Calculated properties

Crystal, Symmetry, Case, Method, Remark, Result
CoAl, Pm-3m, "Br trapped at a vacancy of Co, Br next to 8 Al and 6 Co", r2SCAN, "not checked against measurements; run without spin, though r2SCAN would give the crystal moments; the small cell strains the interstitial, raising its energy", "binding energy of interstitial Br to the vacancy (positive if they attract, without zero-point energy) 5.39 eV; binding energy of interstitial Br to the vacancy (positive if they attract, with zero-point energy) 5.41 eV"
RuSi, Pm-3m, "one Br atom captured by the Si monovacancy, Br next to 8 Ru and 6 Si", RPBE on rescaled r2SCAN geometries, "not checked against measurements; the small cell strains the interstitial, raising its energy", "binding energy of interstitial Br to the vacancy (positive if they attract, without zero-point energy) 5.62 eV; binding energy of interstitial Br to the vacancy (positive if they attract, with zero-point energy from r2SCAN) 5.62 eV"